Calculated properties

DFT (r2SCAN) predicts that Pd4NbTa in Pmmm has a quadrupole coupling size (Nb) of 26.9 MHz and a highest NQR line (Nb) of 4.28 MHz.
DFT (r2SCAN) gives Ca2MnCrN4 in Pmmn a quadrupole coupling size (Mn) of 34.5 MHz, a highest NQR line (Mn) of 10.2 MHz, a field gradient Vzz (Cr) of -4.49 ×10²¹ V/m², a field gradient's asymmetry (Cr) of 0.01, a quadrupole coupling size (Cr) of 16.3 MHz and a highest NQR line (Cr) of 8.15 MHz.
r2SCAN+U+rVV10 gives C3H9F6N3O2V2 in P2221 a quadrupole coupling size (O) of 1.62 MHz and a highest NQR line (O) of 0.478 MHz.
DFT (r2SCAN) gives MoVTi3 in P21/m a quadrupole coupling size (Mo) of 0.565 MHz and a highest NQR line (Mo) of 0.164 MHz.